Computed values

- BaScAuTe3 in #11: PBEsol (remark: doubtful: the gap is so narrow that the bands may be crossed or inverted) calculated minimum vertical band gap 0.217 eV